formula; space group; system; method; remark; formation energy [eV]
TiNi2Si2; I4/mmm, #139; neutral titanium antisite on the silicon site, 25 atoms per supercell, pure elements as reference; PBEsol; -; 2.39
Sr3Pd3Si; P-1, #2; neutral vacant palladium site (next to 3 Si), 28 atoms per supercell, pure elements as reference; AM05; doubtful: it includes the strain energy of another functional's geometry; 2.12
AgCuF6; P312, #149; neutral silver self-interstitial, 24 atoms per supercell, pure elements as reference; SevenNet-0 (machine-learned potential); -; -2.02
Sc5InN6; Pmmm, #47; neutral vacant scandium site (site 2 of 3), 48 atoms per supercell, pure elements as reference; LDA; doubtful: it includes the strain energy of another functional's geometry; 9.97